| formula | symmetry | system | functional | remark | result |
|---|---|---|---|---|---|
| alpha-alumina | - | selenium incorporated on the oxygen sublattice (SeO), orientationally averaged, 1×10²⁰ cm⁻³ defects in the +4 charge state, Se displaced on relaxation into an interstitial–vacancy-like pair, without phonon–carrier scattering | r²SCAN + T-matrix and Boltzmann transport | this method missed its lab check on dopants that give free carriers; the defect's scattering is probably a little low | phonon thermal conductivity at 300 K with defect-induced force-constant changes but no mass difference 25.5 W/mK |
| cleavage of the Si–Sb bond between SiF3 and SbH2 by HF2⁻ (aq), cluster model of antimony-doped Si | - | explicit solvation by 3 further H2O, 1 mol dm⁻³ etchant, by an associative mechanism | r²SCAN-D4/SMD//B3LYP-D4 | this method missed its lab check; the vibrations don't confirm a saddle | TS3 free energy vs. free reactants (Si-Sb bond rupture, 25 °C) -1.7 kJ mol⁻¹ |
| As_Si–H complex near the interface of HfO2/SiO2 on Si0.75Ge0.25(001) strained to Si | - | 3.1 Å into Si0.75Ge0.25 from interface 1 (top (001) face of Si0.75Ge0.25, in contact with SiO2) | HISS | one site in one model; the passivant doesn't stay bonded at the defect; the same calculation in HSE06 missed its lab check | +2/0 trap level above the Si0.75Ge0.25 valence band edge 0.06 eV |
| diamond(100)-(2×1) with 1 F per dimer carbon (2 per dimer) | - | etch step (*C)2(*CF)CF + HF(g) → (*C)(*CF)CF2 + *CH (HF breaking the C-C back bond), 1.01 nm² supercell | transition-state theory on RPBE//r²SCAN+rVV10 | r2SCAN+rVV10 missed its lab check on barriers | log10(r/s⁻¹) for barrier crossing per vacant site from the gas at 1 Torr and 25 °C -124.9; log10(r/s⁻¹) for barrier crossing per vacant site from the gas at 1 Torr and 250 °C -70.2; log10(r/s⁻¹) for barrier crossing per vacant site from the gas at 1 Torr and 600 °C -41.1 |
| hydroxylated wurtzite ZnO(0001), with 5.6 bridging OH per nm² | - | reaction OH* + MeOH → OMe* + H2O (surface group's replacement), 1.08 nm² cell | ωB97M-V//r²SCAN+rVV10 | not checked against measurements; the polar slab has an unscreened field; the product isn't quite the equation's | reaction energy ΔE, separated reactants → separated products 0.15 eV; reaction energy excluding product desorption (separated reactants to adsorbed products) -1.12 eV; energy cost of desorbing the gaseous product from the surface 1.27 eV |
| niobium disilicide | P6222, No. 180 | C40-type, [10-10] tensile loading, transverse and shear stresses relaxed | DFT (r2SCAN) | - | ΔV/V_0 at 1% tensile strain 0.7 %; ΔV/V_0 at 2.5% tensile strain 1.7 %; ΔV/V_0 at 5% tensile strain 3.5 %; ΔV/V_0 at 7.5% tensile strain 5.2 %; ΔV/V_0 at 10% tensile strain 6.9 %; ΔV/V_0 at 12.5% tensile strain 8.5 % |
| otherwise clean AlN(10-10) surface | - | reaction OH* + H* → O* + H2(g) (elimination from an adsorbed fragment; the group's H leaves with the other site's H, and its O atom bonds to that site) at two bonded surface atoms (Al-OH and N-H), 1.23 nm² surface cell | r²SCAN+rVV10 | - | ZPE change from reactants to separated products -0.32 eV |
| Al2SbAs | P-4m2, No. 115 | lithium incorporated on the aluminum sublattice (LiAl), ordered alloy | r²SCAN+rVV10 with HSE06 band edges | a further charge may be stable | upper limit of the stable charge-state range 0.00 e; lowest thermodynamically stable charge state -2 e |
| SiO2(101) (α-cristobalite, single SiOH: 4.9 nm⁻²) | - | C atom (bonded to 3 H and O; one of 5 alike) of intact adsorbed Ta(OMe)5, at a coverage of 0.61/nm² | HSE06 ΔSCF on r²SCAN+rVV10 geometries | not checked against measurements | core-level C 1s binding-energy shift (relative to C bonded to 3 H and O in gaseous Ta(OMe)5) -0.27 eV |
| zinc-blende GeSi | - | sodium incorporated on the germanium sublattice (NaGe) | r²SCAN with HSE06 band edges | - | upper limit of the stable charge-state range 1 e |
| hydroxylated monoclinic ZrO2(-111) surface (4.5 bridging OH/nm²) | - | surface Zr atom (bonded to 6 O, and to N of the adsorbate; 1.4 Å below the adsorbate-free surface's top heavy atom; one of 2 alike) beside intact adsorbed Hf(NEtMe)4, at a coverage of 0.75/nm² | r²SCAN ΔSCF on r²SCAN+rVV10 geometries | its lab check passed, but had no case like this; its calibration, in a metal, may not carry over; at best metastable, as a reacted form is lower; a bond of the surface opens; less sure for a transition metal in a compound | E_B(Zr 3d5/2) (adsorbate-free surface E_vac = 0, calibrated to one experimental line) 186.08 eV |
| interstitial F in amorphous Ga-Zn oxide (Ga:Zn = 1:1) | - | charge -1, as a fluoride ion, with F bonded to Ga at 1.85 Å, Zn at 2.06 Å | DFT (r2SCAN) | a learned potential made the glass | harmonic frequency of the defect's highest localized mode with the host clamped 480 cm-1; AIM charge q(F) of that atom -0.79 e |
| splitting of adsorbed MoOBr into adsorbed MoBr and one oxygen adatom on Si-terminated Mo3Si(110) with silicon predeposited at an areal density of 17.7 atoms/nm² | - | 1.35 nm² surface supercell | harmonic transition-state theory on rev-vdW-DF2 | this method missed its lab check on clean surfaces' barriers; the surface itself rearranges; an adsorbed state may be short-lived; the saddle has no imaginary mode on a rigid slab; the search may have missed a lower arrangement of the layer | log10 of the reverse reaction rate per site in s⁻¹ at unit coverages and 300 °C 0.1 |
| amorphous In-Ga-Zn oxide (In:Ga:Zn = 4:1:1) | - | O atom (bonded to 3 In; 2.80 Å from the defect) at an O vacancy (charge 0; the missing O was bonded to 4 In; nearest metals In at 2.0 Å, In at 2.1 Å, In at 2.5 Å, In at 2.7 Å and Ga at 3.4 Å) | HSE06 on r²SCAN geometries | such values missed their lab check; a learned potential made the glass | ¹⁷O quadrupolar coupling constant C_Q 5.49 MHz |
| amorphous form of InGaZnO4 | - | Zn atom (bonded to 5 O; 3.54 Å from the defect) at an O vacancy with one H 2.7 Å away (charge -1; as H on metal; the missing O was bonded to 1 In and 3 Zn; the metals nearest to the vacant site are In at 1.4 Å, Zn at 2.2 Å, Zn at 2.4 Å, Zn at 3.0 Å and In at 3.2 Å) | HSE06 on r²SCAN geometries | such values missed their lab check; a learned potential made the glass; metals trap two of the electrons, and in HSE06 such forms are almost never as stable as charge +1; includes a lasting rearrangement of the glass; the sign means little, as η is near 1 | zinc-67 quadrupolar coupling C_Q 8.0 MHz |
| oxygen-deficient La-doped rutile TiO2 (2 Ti-site La and 1 O vacancy in 16 f.u.) | - | lowest-energy arrangement identified, unstressed, P1, a ≤ b in the ideal rutile setting, single-domain constant-strain response at 0 K | DFT (PBEsol) | the same calculation in r2SCAN+rVV10 missed its lab check; the rutile cell is partly reconstructed; the rutile cell can't hold a distortion that may lower it; a very soft mode makes the permittivity uncertain along one axis; the cell is polar, so this may be a frozen ferroelectric's response; undoped rutile TiO2 comes out much too soft | intermediate principal component of the diagonalized static dielectric tensor 67.2; largest eigenvalue of the static dielectric tensor 230 |